BaZnIn (P63/mmc) by MS-PBEl -> calculated band gap 0.00 eV